Calculated properties

Crystal & System & Functional & Remark & EA [eV] \\
\hline
ZrPtS2Se2 & two-dimensional crystal, under an in-plane biaxial strain of +3.2% & DFT (PBEsol) & doubtful & 5.25 \\
tungsten disulfide & two-dimensional crystal & DFT (PBEsol) & - & 3.78 \\
cadmium chloride & two-dimensional crystal, under an in-plane biaxial strain of +2% & PW91 & - & 4.35 \\
BiSbSe3 & two-dimensional crystal, under an in-plane biaxial strain of +2% & DFT (PBE) & - & 5.32 \\
Pb2NBr & two-dimensional crystal & HSE06 hybrid DFT & - & 4.58 \\
BN & sheet, -1.2% uniaxial strain along a shortest lattice vector & HSEsol & - & 0.92 \\
Mo2SeTe3 & two-dimensional crystal, uniaxial Δa/a_0 = -0.5%, with a the shortest lattice vector & WC & doubtful & 3.95 \\
BiSbTe3 & two-dimensional crystal & MS2 & - & 4.30 \\
molybdenum disulfide & two-dimensional crystal, uniaxial strain of +2% parallel to the shortest primitive vector, no Poisson relaxation & r2SCAN meta-GGA & - & 4.52 \\
CaH4MgO4 & two-dimensional crystal & DFT (PBE) & - & 1.25 \\
gallium telluride & two-dimensional crystal, in-plane uniaxial ε = +6%, ⊥ shortest lattice translation & WC & - & 4.27 \\
HfPt3Se8 & two-dimensional crystal & DFT (PBEsol) & - & 4.63 \\
Al2SeS & sheet, +6% biaxial strain in its plane & HSE06 hybrid DFT & - & 3.82 \\
InS & sheet & DFT (PBEsol) & - & 4.49 \\
InGaSSe & two-dimensional crystal & DFT (PBEsol) & doubtful & 4.32 \\
GeP & sheet, +1.2% biaxial strain in its plane & HSE06@PBE & - & 3.72 \\
Pb3GeSSe2Te & two-dimensional crystal & DFT (PBE) & doubtful & 3.49 \\
SnI2 & sheet & HSE06 hybrid DFT & - & 3.55 \\
CdMnCl4 & two-dimensional crystal, under an in-plane biaxial strain of +2.4% & DFT (PBEsol) & - & 4.44 \\
molybdenum diselenide & two-dimensional crystal & SCAN & - & 3.97 \\
Zn2PBr & two-dimensional crystal, uniaxial Δa/a_0 = -1.5%, with a the shortest lattice vector & HSE06@PBE & doubtful & 3.57 \\
germanium telluride & two-dimensional crystal & HSE06@PBE & - & 3.23 \\
NiFI & two-dimensional crystal & PBE+U & doubtful & 3.46 \\
PbBi2Se4 & two-dimensional crystal, in-plane uniaxial ε = +3%, ⊥ shortest lattice translation & DFT (PBE) & - & 5.19 \\